Calculated properties

RPBE-D3//r2SCAN+rVV10 run on SiMe3(OEt) adsorbed on hydroxylated anatase TiO2(001), with 4.7 terminal OH per nm², intact molecule, surface coverage 0.78 nm^-2 (remark: not checked against measurements; the real surface's reconstruction is left out) finished: adsorption energy (negative if bound) = -0.97 eV
rev-vdW-DF2 run on CH3NC(CH3)NCH2* on the Ni-terminated δ-Ni2Si(100) surface (axes b < a < c) (remark: this method missed its lab check) finished: adsorption energy (negative if bound) = -2.77 eV, formation energy (against CH4(g), NH3(g) and H2(g)) = 3.37 eV
RPA@PBEsol//r2SCAN+rVV10 run on atomic H adsorbed on W(110), with half a layer of O in threefold hollows (2×1), coverage of 0.88 nm⁻² (remark: not checked against measurements) finished: adsorption energy (negative if bound) = -2.76 eV
r2SCAN+rVV10 run on CH3 adsorbed on the clean NiAl(110) surface, intact molecule, surface coverage 1.08 nm^-2 (remark: this method missed its lab check) finished: adsorption energy (negative if bound) = -1.66 eV